Calculated properties

Crystal	Symmetry	Case	Method	Result
CuIn<sub>2</sub>P<sub>5</sub> (copper indium phosphide)	I-4, No. 82	-	r2SCAN	net magnetic moment μ 0.00 μ_B/atom
AgTe3I	Pmna	-	HSE06	computed smallest direct band-gap energy E<sub>g</sub>,dir 1.55 eV
Ti<sub>2</sub>Ru<sub>3</sub>Sb<sub>2</sub> (titanium ruthenium antimonide)	R3m, No. 160	temperature: 300	Boltzmann equation in PET-OMAD, on a structure that the potential relaxed and DFT didn't	direction-averaged lattice thermal conductivity at 300 K from the phonon BTE with a machine-learning interatomic potential 9.46 W m-1 K-1; MLIP-BTE lattice thermal conductivity κ<sub>L</sub> in the best-conducting direction at 300 K 10.22 W m-1 K-1; lattice contribution to the thermal conductivity at 300 K, minimized over direction (Boltzmann equation, ML interatomic potential) 7.96 W m-1 K-1; highest-to-lowest directional ratio of lattice thermal conductivity κ<sub>l</sub> at 300 K obtained by solving the BTE with a machine learning potential (MLP) 1.28; isotopically pure mean κ<sub>L</sub> at 300 K (MLIP, BTE) 9.83 W m-1 K-1; avg. phonon linewidth/frequency (300 K, BTE, ML potential) 0.5 %
Ti4ON3	R-3m	-	anisotropic Eliashberg theory in r²SCAN	anisotropic Migdal–Eliashberg critical temperature T<sub>c</sub> calculated with r²SCAN 15.4 K
Mo2NH	R-3m	temperature: 300	PET-OMAD, anharmonic (SCPH), on a structure that the potential relaxed and DFT didn't	minimum static SCPH frequency in the supercell at 300 K with a machine-learning interatomic potential 135 1/cm; static frequency of the softest cell-doubling mode at 300 K (SCPH, machine-learned potential) 135 1/cm; degree of anharmonicity σ at 300 K from SCPH with a machine-learning potential 0.27; vibrational free energy at 300 K from SCPH with a machine-learned potential 71.0 meV atom⁻¹; lowest temperature of dynamical stability from SCPH with an MLIP 0.0 K
CsNbMoO<sub>6</sub> (cesium niobium molybdenum oxide)	Imma, No. 74	-	HSE06	ε<sub>∞</sub> 5.26; frequency of the lowest Γ-point optical mode -338 1/cm; highest zone-centre phonon wavenumber with the longitudinal-optical (LO) correction 935 1/cm
MgIn<sub>2</sub> intermetallic	I4<sub>1</sub>/amd, No. 141	-	r2SCAN	solar absorptance α<sub>s</sub> (flat surface) 11 %; quasi-static Q<sub>LSPR</sub> (−ε<sub>1</sub>/ε<sub>2</sub>) at 633 nm 2.45; reflectance at 633 nm 89 %; luminous transmittance in daylight (10 nm film) 15 %
tetragonal AgCsCl<sub>2</sub>	-	-	r²SCAN, of the electrons alone, at long wavelengths	index of refraction (n) 1.727; linear birefringence 0.033
YSnP<sub>2</sub> (yttrium tin phosphide)	P4/mmm, No. 123	-	r2SCAN	net magnetic moment μ 0.00 μ_B/atom
rubidium auride (RbAu)	Pm-3m, No. 221	-	r²SCAN+rVV10 with independent particles and r²SCAN+rVV10's gap	ε<sub>∞</sub> (IPA) 6.74; spread in the absorption edge across light polarizations 0.00 eV
BiGaSe3	Cm	-	r²SCAN+rVV10	ε<sub>s</sub> 17.7
RbPt<sub>4</sub>P<sub>3</sub> (rubidium platinum phosphide)	P4/mmm, No. 123	-	a learned potential, which relaxed it where DFT didn't	volume V from ML-potential-only geometry optimization 18.98 Å^3/atom; ΔE<sub>f</sub> (MLIP-only relaxation) -0.346 eV atom⁻¹; ΔE<sub>hull</sub> from MLFF-only structural relaxation 171 meV atom⁻¹
La3SnC	Pm-3m	-	r2SCAN	electron-phonon resistivity at 300 K 96.5 μΩ-cm
CsGaCr<sub>2</sub>O<sub>8</sub> (cesium gallium chromium oxide)	P-3m1, No. 164	-	r2SCAN	formation energy -1.97 eV atom⁻¹
Co<sub>2</sub>ZnSi (cobalt zinc silicide)	Fm-3m, No. 225	-	r2SCAN	bulk modulus B 214 GPa
PdSe2	P21/c	-	r²SCAN+rVV10	formation energy -0.31 eV atom⁻¹